Computed values

Q: What does a study of an altermagnet's splitting in HSE06 (with r2SCAN's k-mesh correction) give for orthorhombic SrCuCrF7 [Imma] (remark: from a coarse k-mesh)?
A: The mean altermagnetic splitting in HSE06 is 0.079 eV.

Task: estimate the a test of r2SCAN's magnetic order (no splitting calculated) result for orthorhombic La2Cu2O5 [Pbam].
Answer: mean altermagnetic splitting in HSE06 0.000 eV

Q: What does a study of an altermagnet's splitting in HSE06 (with r2SCAN's k-mesh correction) give for orthorhombic CaReO3 [Pnma]?
A: The mean altermagnetic splitting in HSE06 is 0.019 eV.

Q: What does a study of an altermagnet's splitting in HSE06 (with r2SCAN's k-mesh correction) give for tetragonal NiMnF4 [P-421m] (remark: from a coarse k-mesh)?
A: The mean altermagnetic splitting in HSE06 is 0.053 eV.

Task: estimate the a study of an altermagnet's splitting in HSE06 (with r2SCAN+U+rVV10's k-mesh correction) result for monoclinic CuNiBr3Cl [Pc] (remark: from a coarse k-mesh).
Answer: mean altermagnetic splitting in HSE06 0.048 eV

Task: estimate the a study of an altermagnet's splitting in HSE06 (with r2SCAN's k-mesh correction) result for monoclinic NaCrF4 [P21/c].
Answer: mean altermagnetic splitting in HSE06 0.006 eV

Q: What does a test of r2SCAN's magnetic order (no splitting calculated) give for monoclinic CaFeO(AsO4) [C2/c]?
A: The mean altermagnetic splitting in HSE06 is 0.000 eV.

Q: What does a test of r2SCAN+rVV10's magnetic order (no splitting calculated) give for RbVP2S7 [C2]?
A: The mean altermagnetic splitting in HSE06 is 0.000 eV.

Q: What does a study of an altermagnet's splitting in HSE06 (with r2SCAN+U's k-mesh correction) give for tetragonal Zn4Ni3O8 [I4/mmm] (remark: from a coarse k-mesh)?
A: The mean altermagnetic splitting in HSE06 is 0.036 eV.

Q: What does a study of an altermagnet's splitting in HSE06 (with r2SCAN's k-mesh correction) give for orthorhombic MgNiGeO4 [Imma] (remark: from a coarse k-mesh)?
A: The mean altermagnetic splitting in HSE06 is 0.067 eV.

Task: estimate the a study of an altermagnet's splitting in HSE06 (with r2SCAN's k-mesh correction) result for monoclinic K3Cu3MnF12 [C2/c] (remark: from a coarse k-mesh).
Answer: mean altermagnetic splitting in HSE06 0.079 eV

Task: estimate the a study of an altermagnet's splitting in HSE06 (with r2SCAN+U's k-mesh correction) result for orthorhombic V2SiO5 [Fddd] (remark: from a coarse k-mesh).
Answer: mean altermagnetic splitting in HSE06 0.049 eV

Task: estimate the a study of an altermagnet's splitting in HSE06 (with r2SCAN's k-mesh correction) result for tetragonal LiFeF4 [I41md].
Answer: mean altermagnetic splitting in HSE06 0.062 eV

Task: estimate the a study of an altermagnet's splitting in HSE06 (with r2SCAN+U's k-mesh correction) result for tetragonal MgCoMnF6 [P42nm].
Answer: mean altermagnetic splitting in HSE06 0.043 eV

Task: estimate the a test of r2SCAN's magnetic order (no splitting calculated) result for orthorhombic Rb2Mn3Se4 [Ibam].
Answer: mean altermagnetic splitting in HSE06 0.000 eV

Q: What does a test of r2SCAN's magnetic order (no splitting calculated) give for hexagonal RbMnBr3 [P63/mmc]?
A: The mean altermagnetic splitting in HSE06 is 0.000 eV.

Task: estimate the a study of an altermagnet's splitting in HSE06 (with r2SCAN+U's k-mesh correction) result for kamiokite (Fe2Mo3O8) (remark: from a coarse k-mesh).
Answer: mean altermagnetic splitting in HSE06 0.003 eV

Task: estimate the a test of r2SCAN+U's magnetic order (no splitting calculated) result for trirutile-type Li2MoF6.
Answer: mean altermagnetic splitting in HSE06 0.000 eV

Q: What does a test of r2SCAN's magnetic order (no splitting calculated) give for cubic CsCo2F6 [Fd-3m]?
A: The mean altermagnetic splitting in HSE06 is 0.000 eV.

Task: estimate the a test of r2SCAN+U's magnetic order (no splitting calculated) result for CoMnF6 [P2/c].
Answer: mean altermagnetic splitting in HSE06 0.000 eV

Q: What does a study of an altermagnet's splitting in HSE06 (with r2SCAN+U+rVV10's k-mesh correction) give for cubic TiCl2 [Fd-3m]?
A: The mean altermagnetic splitting in HSE06 is 0.027 eV.

Task: estimate the a study of an altermagnet's splitting in HSE06 (with r2SCAN's k-mesh correction) result for tetragonal BaMnO2 [P41212] (remark: from a coarse k-mesh).
Answer: mean altermagnetic splitting in HSE06 0.017 eV

Task: estimate the a test of r2SCAN's magnetic order (no splitting calculated) result for orthorhombic Na3MnO4 [Pmn21].
Answer: mean altermagnetic splitting in HSE06 0.000 eV

Q: What does a test of r2SCAN+U's magnetic order (no splitting calculated) give for monoclinic CuNiO(SO4) [C2/m]?
A: The mean altermagnetic splitting in HSE06 is 0.000 eV.

Q: What does a study of an altermagnet's splitting in HSE06 (with r2SCAN's k-mesh correction) give for NiRuSe4 [P21/c] (remark: from a coarse k-mesh)?
A: The mean altermagnetic splitting in HSE06 is 0.080 eV.

Q: What does a study of an altermagnet's splitting in HSE06 (with r2SCAN+U's k-mesh correction) give for tetragonal CoMn2F6 [P42/mnm]?
A: The mean altermagnetic splitting in HSE06 is 0.046 eV.

Task: estimate the a study of an altermagnet's splitting in HSE06 (with r2SCAN+rVV10's k-mesh correction) result for orthorhombic CsCrCl3 [C2221] (remark: from a coarse k-mesh).
Answer: mean altermagnetic splitting in HSE06 0.003 eV

Task: estimate the DFT-HSE06 result for orthorhombic NaFeF3 [Cmcm] (remark: from a coarse k-mesh).
Answer: mean altermagnetic splitting in HSE06 0.000 eV

Task: estimate the a test of r2SCAN+U+rVV10's magnetic order (no splitting calculated) result for tetragonal CoO [P42/mnm].
Answer: mean altermagnetic splitting in HSE06 0.000 eV

Task: estimate the a test of r2SCAN+U's magnetic order (no splitting calculated) result for cubic VF2 [Pa-3].
Answer: mean altermagnetic splitting in HSE06 0.000 eV

Task: estimate the a test of r2SCAN+U's magnetic order (no splitting calculated) result for tetragonal NiFeReO6 [P-421m].
Answer: mean altermagnetic splitting in HSE06 0.000 eV

Q: What does a test of r2SCAN+U's magnetic order (no splitting calculated) give for tetragonal CaFeO2 [I41/amd]?
A: The mean altermagnetic splitting in HSE06 is 0.000 eV.